{"formula": "chalcopyrite ZnGeP2", "sg": "I-42d", "case": "neutral Zn vacancy", "xc": "r2SCAN meta-GGA", "total magnetic moment difference (cell with one vacancy minus perfect cell) [Bohr magnetons]": 0.00}
{"formula": "Bi2Sb2Te3", "sg": "R-3m", "case": "neutral Te vacancy", "xc": "r2SCAN+rVV10", "total magnetic moment difference (cell with one vacancy minus perfect cell) [Bohr magnetons]": 0.00}